DFT results

formula  space group  case  method  remark  result
(001)-oriented Pd₅Pt₂ surface  C2/m, no. 12  18.2 Å film  HSE  -  average DOS within approximately ±0.2 eV of the Fermi level 1.107 states/eV per atom
Ir2RhAl8  Immm  (001) surface, 5.7 Å film  DFT-LDA  -  average DOS within approximately ±0.2 eV of the Fermi level 0.365 states/eV per atom
(10-10)-oriented Al₃PdMg₃Ge₂ surface  P-62m, no. 189  11.7 Å film  HSE  -  average DOS within approximately ±0.2 eV of the Fermi level 0.209 states/eV per atom
Bi₃In₂Ca₂  -  (001) slab, about 10 Å thick ({0001} on the underlying hexagonal axes), with Tl for the outermost In  HSE  -  average DOS within approximately ±0.2 eV of the Fermi level 0.315 states/eV per atom
NiZrSi₂  Cmcm, no. 63  -  SG4  -  average DOS within approximately ±0.2 eV of the Fermi level 0.213 states/eV per atom
IrMnTaTi  F-43m, no. 216  -  rMS-RPBEl  -  average DOS within approximately ±0.2 eV of the Fermi level 0.845 states/eV per atom; mean magnitude of the group velocity on the Fermi surface 3.115 10⁵ m/s
(100)-oriented CuAuYSi₂ surface  I-4m2, no. 119  8.1 Å film  GGA-PBEsol  doubtful  average DOS within approximately ±0.2 eV of the Fermi level 0.458 states/eV per atom
(110)-oriented Pd₄Pt₅Rh surface  P4/mmm, no. 123  7.8 Å film  r²SCAN  -  average DOS within approximately ±0.2 eV of the Fermi level 1.666 states/eV per atom